Computed values

At the r2SCAN level, TiMo [R$\bar{3}$m, #166] shows a density ρ of 7.376 g/cc, a mean distance to the closest neighbouring atom of 2.683 Å, an a-axis length of 3.033 Å, a unit cell dimension c of 12.20 Å and a min. NN distance for Mo of 2.683 Å. According to PBE, L12 Pt$_3$Zn [Pm$\bar{3}$m, #221] has a density ρ of 17.82 g/cc, a mean distance to the closest neighbouring atom of 2.778 Å, an a-axis length of 3.928 Å and an average of the 12 shortest interatomic distances from the Zn site of 2.778 Å. Measurements on Pt3Zn (Pm-3m) find a = 3.893 Å (AuCu3 I type (L1_2)). At the LDA level, half-Heusler LiAuSb ([110] axis strained uniaxially by +3%) shows a density ρ of 8.762 g/cc, a mean distance to the closest neighbouring atom of 2.712 Å, a d$_{min}$(Sb–first shell) of 2.711 Å, a maximum first-shell Sb–neighbour separation r$_{max}$ of 2.726 Å and an average strain perpendicular to the loading direction of -1.222 %. According to r2SCAN, GeSc2Se2Te2 [I-4m2] has a density ρ of 5.135 g/cc, a mean distance to the closest neighbouring atom of 2.797 Å, an a-axis length of 5.670 Å, a unit cell dimension c of 11.58 Å and an average of the 6 shortest interatomic distances from the Sc site of 2.823 Å. According to PBEsol, Al4SbAs3 [P-43m] has a density ρ of 3.859 g/cc, a mean distance to the closest neighbouring atom of 2.499 Å, an a-axis length of 5.804 Å and an average of the 4 shortest interatomic distances from the Al site of 2.515 Å. According to PBEsol, MgHgCd$_3$S$_5$ [R3m, #160] has a density ρ of 4.894 g/cc, a mean distance to the closest neighbouring atom of 2.505 Å, an a-axis length of 4.113 Å, a unit cell dimension c of 50.20 Å and an average of the 4 shortest interatomic distances from the Cd site of 2.525 Å. At the PBEsol level, VPO$_5$ [P4/nmm, #129] shows a density ρ of 3.259 g/cc, a mean distance to the closest neighbouring atom of 1.555 Å, an a-axis length of 6.191 Å, a unit cell dimension c of 4.306 Å and a min. NN distance for V of 1.581 Å. According to PBEsol, ZnSiN$_2$ [P3m1, #156] has a density ρ of 4.825 g/cc, a mean distance to the closest neighbouring atom of 1.781 Å, an a-axis length of 3.044 Å, a unit cell dimension c of 5.210 Å and an average of the 4 shortest interatomic distances from the Zn site of 1.974 Å. At the PBE level, LiNiP3O9 [R3] shows a density ρ of 2.423 g/cc, a mean distance to the closest neighbouring atom of 1.596 Å, an a-axis length of 10.10 Å, a unit cell dimension c of 7.048 Å and an average of the 9 shortest interatomic distances from the Li site of 2.837 Å. According to PBEsol, NaLaAg$_{10}$ [P6/mmm, #191] has a density ρ of 8.531 g/cc, a mean distance to the closest neighbouring atom of 2.839 Å, an a-axis length of 5.511 Å, a unit cell dimension c of 9.182 Å and an average Ag-site bond length (first coordination sphere) of 2.780 Å. According to PBEsol, the neodymium rhodium carbide NdRh3C [Pm-3m] has a density ρ of 10.85 g/cc, a mean distance to the closest neighbouring atom of 2.243 Å, an a-axis length of 4.144 Å and an average of the 12 shortest interatomic distances from the Nd site of 2.930 Å. According to PBEsol, CoPtB [Fmmm, #69] has a density ρ of 13.96 g/cc, a mean distance to the closest neighbouring atom of 2.243 Å, an a-axis length of 4.675 Å, a b lattice parameter of 7.248 Å, a unit cell dimension c of 7.437 Å and an average of the 15 shortest interatomic distances from the Pt site of 2.624 Å. According to r2SCAN, chlorargyrite (AgCl) ([001] axis strained uniaxially by +1.5%) has a density ρ of 5.558 g/cc, a mean distance to the closest neighbouring atom of 2.758 Å, a d$_{min}$(Cl–first shell) of 2.758 Å, a maximum first-shell Cl–neighbour separation r$_{max}$ of 2.814 Å and an average strain perpendicular to the loading direction of -0.516 %. In experiments on unstrained AgCl (Fm-3m), the density is 5.56 g/cm³ (single crystal, 293 K). According to PBEsol, Ta$_2$O$_5$ [Pbam, #55] has a density ρ of 6.025 g/cc, a mean distance to the closest neighbouring atom of 1.864 Å, an a-axis length of 5.703 Å, a b lattice parameter of 11.96 Å, a unit cell dimension c of 3.572 Å and an average of the 4 shortest interatomic distances from the Ta site of 1.896 Å. In the lab, Ta2O5 (phase not stated) shows a density of 8.2 g/cm³ (printed as specific gravity). At the PBEsol level, Al$_2$PAs [P3m1, #156] shows a density ρ of 3.064 g/cc, a mean distance to the closest neighbouring atom of 2.400 Å, an a-axis length of 3.935 Å, a unit cell dimension c of 12.92 Å and an average of the 4 shortest interatomic distances from the Al site of 2.414 Å. According to PBEsol, CoFe$_3$ [P4/mmm, #123] has a density ρ of 8.544 g/cc, a mean distance to the closest neighbouring atom of 2.425 Å, an a-axis length of 2.797 Å, a unit cell dimension c of 5.626 Å and an average of the 8 shortest interatomic distances from the Co site of 2.423 Å. According to PBEsol, delafossite CoPdO$_2$ [R$\bar{3}$m, #166] has a density ρ of 8.137 g/cc, a mean distance to the closest neighbouring atom of 2.062 Å, an a-axis length of 2.732 Å, a unit cell dimension c of 18.69 Å and an average of the 6 shortest interatomic distances from the Pd site of 2.632 Å. Experiment gives it a = 2.83, c = 17.743 Å (delafossite). At the r2SCAN level, Ag$_3$Sn$_4$ [Amm2, #38] shows a density ρ of 8.244 g/cc, a mean distance to the closest neighbouring atom of 2.973 Å, an a-axis length of 3.209 Å, a b lattice parameter of 4.554 Å, a unit cell dimension c of 22.01 Å and an average Sn-site bond length (first coordination sphere) of 3.213 Å. At the PBE level, Ni3Au3Sn2 [Pm] shows a density ρ of 12.86 g/cc, a mean distance to the closest neighbouring atom of 2.649 Å, an a-axis length of 5.602 Å, a b lattice parameter of 4.289 Å, a unit cell dimension c of 5.628 Å and a conventional-cell β of 106.4 deg. At the PBEsol level, AuGa$_3$ [Fm$\bar{3}$m, #225] shows a density ρ of 9.656 g/cc, a mean distance to the closest neighbouring atom of 2.831 Å, an a-axis length of 6.537 Å and a min. NN distance for Au of 2.831 Å. At the r2SCAN level, TaHfN2 [P3m1] shows a density ρ of 11.62 g/cc, a mean distance to the closest neighbouring atom of 2.034 Å, an a-axis length of 3.283 Å, a unit cell dimension c of 17.79 Å and an average of the 4 shortest interatomic distances from the Hf site of 2.082 Å. According to PBE, the strontium hafnium ruthenium oxide Sr2HfRuO6 [P4/mmm] has a density ρ of 6.846 g/cc, a mean distance to the closest neighbouring atom of 2.174 Å, an a-axis length of 4.059 Å, a unit cell dimension c of 8.108 Å and an average of the 4 shortest interatomic distances from the Ru site of 2.008 Å. According to PBEsol, LaAlO$_3$ [P$\bar{3}$m1, #164] has a density ρ of 5.695 g/cc, a mean distance to the closest neighbouring atom of 2.118 Å, an a-axis length of 3.580 Å, a unit cell dimension c of 11.24 Å and an average of the 4 shortest interatomic distances from the Al site of 2.035 Å. In experiments on LaAlO3 (perovskite, R-3c), the density is 6.532 g/cm³ (from unit-cell volume). According to PBEsol, Pb$_2$HfTiO$_6$ [Amm2, #38] has a density ρ of 9.186 g/cc, a mean distance to the closest neighbouring atom of 2.036 Å, an a-axis length of 4.017 Å, a b lattice parameter of 7.986 Å and an average of the 6 shortest interatomic distances from the Hf site of 2.078 Å.